PBEsol on HSE06 geometries gives an In vacancy with added 2 H (charge +1; 1.5 Å into the amorphous In3GaZn2O8 from the interface; nearest its centre are Zn at 1.3 Å, O at 1.3 Å and H at 1.6 Å) in a stack of amorphous Al2O3 on amorphous In3GaZn2O8 (remark: atoms' shifts narrowly missed their lab check; one small model of the interface; includes a wider rearrangement of the stack) a defect-induced initial-state ΔE_B(In 3d) for one atom at a distance of 2.9 Å from the defect center of 0.29 eV, a defect-induced initial-state ΔE_B(O 1s) for one atom at a distance of 3.0 Å from the defect center of 0.38 eV, a defect-induced initial-state ΔE_B(Al 2p) for one atom at a distance of 3.1 Å from the defect center of 0.31 eV, a defect-induced initial-state ΔE_B(In 3d) for one atom at a distance of 3.4 Å from the defect center of 0.27 eV, a defect-induced initial-state ΔE_B(O 1s) for one atom at a distance of 3.7 Å from the defect center of 0.21 eV and a defect-induced initial-state ΔE_B(O 1s) for one atom at a distance of 3.8 Å from the defect center of -0.32 eV.